DFT results

At the ωB97M-V//ωB97X-D3(BJ) level, gaseous S(OiPr)2 (name: diisopropoxosulfur) shows a S 3p contribution to the hole orbital after ionisation without geometry relaxation of 76 %, an O 2p contribution to the hole orbital after ionisation without geometry relaxation of 15 %, a C 2p contribution to the hole orbital after ionisation without geometry relaxation of 4 % and a r_rms of the orbital vacated on vertical ionisation of 1.5 Å.